Simulation summary

TiSi2O6 [C2], -0.5% biaxial strain in the (100) plane; rigid-ion Morse (force field); energy relative to the unstrained structure 0.119 meV atom⁻¹; mean in-plane stress (negative in compression) -0.264 GPa
trigonal Mo$_2$STe$_3$ [No. 164], -2.25% biaxial strain in the (0001) plane; rev-vdW-DF2; energy relative to the unstrained structure 13.38 meV atom⁻¹; mean in-plane stress (negative in compression) -4.123 GPa
zinc-blende InP [F-43m], -1% biaxial strain in the (001) plane; Vashishta (force field); energy relative to the unstrained structure 1.532 meV atom⁻¹; mean in-plane stress (negative in compression) -0.978 GPa
trigonal SiGe [No. 156], +3% biaxial strain in the (0001) plane, other dimensions held; GFN1-xTB (tight binding); energy relative to the unstrained structure 21.64 meV atom⁻¹; mean in-plane stress (negative in compression) 4.534 GPa
LaY3N4 [Cmmm], +2% biaxial strain in the (001) plane, other dimensions held; PET-OMAD-S (machine-learned potential); energy relative to the unstrained structure 13.68 meV atom⁻¹; mean in-plane stress (negative in compression) 6.548 GPa
monoclinic HfWTi$_2$Si$_4$ [No. 6], +1% biaxial strain in the (010) plane; SevenNet-l3i5 (machine-learned potential); energy relative to the unstrained structure 1.790 meV atom⁻¹; mean in-plane stress (negative in compression) 1.843 GPa
fluorite-type cobalt disilicide, +1% biaxial strain in the (001) plane; GFN1-xTB (tight binding); energy relative to the unstrained structure 1.207 meV atom⁻¹; mean in-plane stress (negative in compression) 1.496 GPa
GeSiO4 [P63], -1.5% uniaxial strain along [0001]; PET-OMAD-S (machine-learned potential); energy relative to the unstrained structure 2.076 meV atom⁻¹; σ$_{uniaxial}$ (tensile > 0) -2.588 GPa
orthorhombic Cd$_2$MgZnS$_2$Se$_2$ [No. 42], -2.4% uniaxial strain along [010]; GGA-PBE; energy relative to the unstrained structure 2.632 meV atom⁻¹; σ$_{uniaxial}$ (tensile > 0) -1.298 GPa
monoclinic HfZr$_2$TiN$_4$ [No. 10], +2.4% biaxial strain in the (001) plane; PET-OMAD-S (machine-learned potential); energy relative to the unstrained structure 14.38 meV atom⁻¹; mean in-plane stress (negative in compression) 8.653 GPa
orthorhombic CsYCdSe$_3$ [No. 63], +2% biaxial strain in the (010) plane; GGA-PBE; energy relative to the unstrained structure 4.898 meV atom⁻¹; mean in-plane stress (negative in compression) 1.232 GPa
Ba2Mn2Sb3Bi [Immm], +1.5% biaxial strain in the (001) plane; PET-OMat-S (machine-learned potential); energy relative to the unstrained structure 2.587 meV atom⁻¹; mean in-plane stress (negative in compression) 0.874 GPa
orthorhombic RhIr$_3$O$_8$ [No. 65], +1% biaxial strain in the (001) plane; MACE-MPA-0 (machine-learned potential); energy relative to the unstrained structure 2.457 meV atom⁻¹; mean in-plane stress (negative in compression) 3.489 GPa
theta-aluminium oxide, +1.2% uniaxial strain along [001]; rigid-ion Morse (force field); energy relative to the unstrained structure 0.773 meV atom⁻¹; σ$_{uniaxial}$ (tensile > 0) 2.277 GPa
monoclinic NiPt [No. 3], +0.8% uniaxial strain along [001]; MEAM (force field); energy relative to the unstrained structure 0.559 meV atom⁻¹; σ$_{uniaxial}$ (tensile > 0) 1.704 GPa
rutile titania [No. 136], -0.75% uniaxial strain along [001]; r²SCAN (remark: doubtful: it includes the strain energy of another functional's geometry); energy relative to the unstrained structure 1.732 meV atom⁻¹
δ-MoN [P63mc], -3% uniaxial strain along [0001]; MACE-MPA-0 (machine-learned potential); energy relative to the unstrained structure 16.29 meV atom⁻¹; σ$_{uniaxial}$ (tensile > 0) -16.51 GPa
InGaZnO4 [R3m], -4.5% uniaxial strain along [0001]; LDA; energy relative to the unstrained structure 13.76 meV atom⁻¹; σ$_{uniaxial}$ (tensile > 0) -8.359 GPa
trigonal Ge$_3$Si [No. 156], -2.4% uniaxial strain along [1-100]; GFN1-xTB (tight binding); energy relative to the unstrained structure 4.269 meV atom⁻¹; σ$_{uniaxial}$ (tensile > 0) -2.316 GPa
orthorhombic magnesium silicon nitride, +2% biaxial strain in the (010) plane; MACE-MPA-0 (machine-learned potential); energy relative to the unstrained structure 7.323 meV atom⁻¹; mean in-plane stress (negative in compression) 5.423 GPa
double perovskite Sr$_2$AlSbO$_6$, +1.5% uniaxial strain along [110]; GGA-PBE; energy relative to the unstrained structure 2.031 meV atom⁻¹; σ$_{uniaxial}$ (tensile > 0) 3.776 GPa
tetragonal Hf$_3$ZrO$_8$ [No. 111], +1% uniaxial strain along [001], other dimensions held; GGA-PBE; energy relative to the unstrained structure 0.757 meV atom⁻¹; σ$_{uniaxial}$ (tensile > 0) 2.552 GPa
tetragonal WMoO$_6$ [No. 99], -2.4% biaxial strain in the (001) plane, other dimensions held; GGA-PBEsol; energy relative to the unstrained structure 26.83 meV atom⁻¹; mean in-plane stress (negative in compression) -12.74 GPa
monoclinic Cu$_3$Al$_2$ [No. 12], +0.5% biaxial strain in the (001) plane; PET-OMat-S (machine-learned potential); energy relative to the unstrained structure 0.168 meV atom⁻¹; mean in-plane stress (negative in compression) 0.391 GPa